Computed values

| formula | symmetry | system | theory | remark | result |
|---|---|---|---|---|---|
| PoBiBr | P3m1, #156 | sheet, layer number N = 1 | HSE06+D3(BJ) | doubtful | ionisation energy 5.7 eV |
| LaPtI | - | S_I defect in a sheet, substituted fraction x = 1/8 | DFT-HSE06 | - | calculated maximum gap around the Fermi energy 0.899 eV; calculated electronic gap between occupied and empty levels 0.000 eV |
| YTlSeTe | R3m | - | DFT-HSE06 | - | calculated maximum gap around the Fermi energy 1.458 eV; calculated electronic gap between occupied and empty levels 1.458 eV |
| Y3RhPd2InSn2 | Amm2, #38 | - | PBEsol+DMFT | - | largest persistent d-electron local moment in the paramagnet 0.000 μB; largest instantaneous d-shell magnetic moment 1.135 μB; quasiparticle mass renormalisation 1.011 |
| CoPtCu2 | P4mm, #99 | - | DFT-PBEsol | - | minimum optical phonon frequency ω_min at the Γ point (imaginary modes negative) 116.3 cm-1 |
| MoVS4 | C2/m, #12 | sheet, layer number N = 1 | r2SCAN+D3(BJ) | - | DOS within ~0.2 eV of EF 0.472 states/eV per atom |
| Ba3Ga3Si2NbO14 | P321 | Sb substituting for Si, 1 in 4 | BLYP | - | net spin magnetisation per cell 1 μB; largest single-site spin moment (m_max) 0.228 μB |
| BaAg2In2 | P4/nmm | - | DFT-PBEsol | - | V/N 26 Å3/atom |
| orthorhombic perovskite CaVO3(100) | - | 5.3 Å slab | r2SCAN+D3(BJ) | doubtful | E_vac − EF 2.7 eV |
| SrPdSb | P6_3/mmc, #194 | - | r2SCAN+rVV10 | - | DOS within ~0.4 eV of EF 0.690 states/eV per atom |
| In3Al2AsSb4 | C2 | (100) surface, 9.9 Å film | HISS | - | calculated band-gap energy 1.5 eV |
| ZnGaBi | F-43m, #216 | V_Zn^{0} defect, 24-atom supercell, referenced to the pure elements | optB88-vdW | doubtful | E_f 0.3 eV |
| Zr3NO(0001) | R-3, #148 | 15.6 Å slab | DFT-HSE06 | - | DOS within ~0.2 eV of EF 0.361 states/eV per atom |
| Mg2ZrPt3 | P-3m1, #164 | Zr_Pt^{0} defect (next to 4 Mg and 4 Zr), 36-atom supercell, referenced to the pure elements | vdW-DF-C09 | doubtful: it includes the strain energy of another functional's geometry | E_f 2.6 eV |
| Y2OS2 | P2_1/c, #14 | Br_S defect (5-fold site), substituted fraction x = 1/16 | vdW-DF2 | doubtful: the moment doesn't fit the electron count, so bands are partly filled on this k-mesh | net spin magnetisation per cell 0.849 μB; largest single-site spin moment (m_max) 0.086 μB |
| beta2-Na2ThF6(10-10) | - | 20.7 Å slab | PET-MAD-S 1.6+D3(BJ) (machine-learned potential) | - | specific surface energy 0.5 J/m2 |
| SrAl4O7 | C2/c | P substituting for O (site 4 of 4), 1 in 14 | DFT-HSE06 | - | lattice constant a 13.47 Å; unit-cell parameter b 9.122 Å; c lattice constant 5.569 Å; mean distance between the dopant and its 3 nearest neighbours 2.415 Å; volumetric strain based on volume per atom 3.696 % |
| Ta2NbW5 | I4/mmm, #139 | - | rev-vdW-DF2 | - | DOS within ~0.2 eV of EF 0.442 states/eV per atom |
| SnGe3C6 | R3m | - | DFT (LDA) | - | DOS within ~0.4 eV of EF 0.165 states/eV per atom |
| TiRh2Pd | P4/mmm, #123 | - | DFT-PBEsol | - | V/N 14 Å3/atom |
| SrPtIn | P213 | (001) surface, 7.0 Å film | vdW-DF3-opt1 | - | calculated band-gap energy 0.0 eV |
| HfZr2Se3Te3 | P3m1, #156 | - | rVV10 | - | DOS within ~0.4 eV of EF 0.276 states/eV per atom |
| CuAg3Cd2Ge2S4Se4 | C2 | - | DFT-HSE06 | - | calculated band-gap energy 1.2 eV |
| CsTlCu2Cl4 | I222 | (010) surface, 11.9 Å film | DFT (LDA) | - | electron affinity (EA) 2.8 eV |
| SrPt3Ga2 | P6/mmm, #191 | - | DFT-PBEsol | - | K0 145 GPa |
| Cu2InAlSSe3 | P1, #1 | Xe_i^{0} defect, 40-atom supercell, referenced to the pure elements | r2SCAN+rVV10 | doubtful: it includes the strain energy of another functional's geometry | E_f 4.4 eV |
| BaPbHfZrO6 | F-43m | - | DFT-r2SCAN | - | enthalpy of mixing ΔH_mix from the Fm-3m end members BaPbHf2O6 and BaPbZr2O6 -0.244 meV/atom |
| FeCo8 | I4/mmm, #139 | - | DFT-PBEsol | - | shear sound speed (polycrystalline) 3.437 km/s; Debye temperature ΘD from the average sound velocity 521.7 K |
| CaNiN | P4_2/mmc, #131 | Co_Ni defect, substituted fraction x = 1/8 | DFT-PBEsol | doubtful | net spin magnetisation per cell 0.699 μB |
| Ba2CaSnSe4 | P2/m, #10 | Ag_Sn defect, substituted fraction x = 1/4 | DFT-r2SCAN | - | ΔE_sub 1.3 eV |
| Al4GaNP4 | Imm2, #44 | - | DFT-PBEsol | - | hole effective mass (harmonic mean over directions) 0.437 mₑ; enthalpy of mixing ΔH_mix from the Imm2 end members Ga5NP4 and Al5NP4 26.50 meV/atom |
| In3AlP2As2 | Amm2 | N substituting for As, 1 in 8 | DFT-PBEsol | - | ΔE_sub 0.7 eV |